crystal, system, method, remark, Gibbs energy ΔG of the post-reactive complex relative to the reactants at infinite separation (25 °C) [kJ/mol]
Ge–Si bond cleavage in GeH(OH)2-SiH3 (a cluster model of SiGe) by NH2O⁻ in aqueous solution, "3 added explicit waters, c(etchant) = 1 mol/L, along the associative path", ωB97M-V/C-PCM//B3LYP-D4, this method missed its lab check, -27.5